DFT results

amorphous ternary oxide containing indium and zinc in a mole ratio of 1 to 2, O atom (bonded to 4 Zn at 1.92 to 2.14 Å), defect-free, melt-quenched sample 7 | HSE06 on r2SCAN geometries (remark: such values missed their lab check; a learned potential made the glass; the sign means little, as η is near 1) | C_Q(¹⁷O): 2.39 MHz
ZnF2(110) slab with one more ZnF2 unit, reaction Zn(HCOO)2* → Zn(HCOO)2(g) at the added Zn atom (originally bonded to 5 F), 1.65 nm² slab cell | r2SCAN+rVV10 (remark: not checked against measurements) | energy to desorb the etch product: 3.18 eV
C substituting for Si close to the interface between SiO2 and 4H-SiC(11-20), 2.0 Å from interface 2 in a-SiO2, coordinated by 1 C and 3 O | HSE06 hybrid DFT (remark: one site in one model; includes a wider rearrangement of the stack; not converged with the cell's size; its depth differs with its charge; this method missed its lab check) | disproportionation energy U_eff for 2 D^q → D^(q+1) + D^(q−1), q = 0: 2.12 eV | disproportionation energy U_eff for 2 D^q → D^(q+1) + D^(q−1), q = -1: -0.12 eV
amorphous Si2N2O with NH2, OH and NH surface densities of 1.7, 3.4 and 3.4 nm⁻², respectively, etch step (*NH)2(*O)Si(OH) + HCl(g) → (*NH)2SiCl(OH) + *OH (HCl breaking the Si-O back bond), Si site with initial bond lengths Si-O 1.62, 1.66 Å and Si-N 1.70, 1.73 Å, breaking the 1.66 Å bond, 1.18 nm² cell | HSE06-D3(BJ)//r2SCAN+rVV10 (remark: r2SCAN+rVV10 missed its lab check on barriers; a higher saddle may lie on the way; its edge-sharing tetrahedra may be unusually reactive; one patch of a glass that a learned potential made; one site of one small amorphous model; the saddle covers only a later part of the step; the surface is metastable, as it has a lower form) | E(TS) − E(separated reactants): 1.02 eV